Formula & Space group & System & Functional & Theoretical band gap [eV] & expt. \\
\hline
ScZrN & P-6m2 & -1.5% biaxial strain in the (11-20) plane & r2SCAN+SOC & 0.00 & - \\
V$_2$Ru$_2$PtAu$_3$ & Fmmm & - & PBEsol & 0.00 & - \\
ordered In$_{0.5}$Al$_{0.5}$N & R3m & - & DD-RSH-CAM & 2.11 & In0.5Al0.5N (alloy, wurtzite, P63mc): optical gap = 2.56 eV (film, sputtered on sapphire, degenerate n-type 10^20-10^21 cm-3, Burstein-Moss shifted) \\
Sn$_2$PbSi$_5$ & Cm & - & vdW-DF3-opt2 & 0.00 & - \\
LaCoP & I41md & +0.8% biaxial strain in the (001) plane & BEEF-vdW & 0.00 & - \\
K2MgSiTe4 & I-4 & - & PBEsol & 1.56 & - \\
CsKZrF$_6$ & P312 & - & HSE06 & 8.88 & - \\
MgAlIn$_2$ & I$\bar{4}$m2 & +3% biaxial strain in the (001) plane, other dimensions held & PBEsol & 0.00 & - \\